tetragonal Tl₂InGaSe₄ (I4̄2m, tetragonal) was studied in MACE-MPA-0 (machine-learned potential), where its cell volume per atom equals 29.2 Å^3/atom.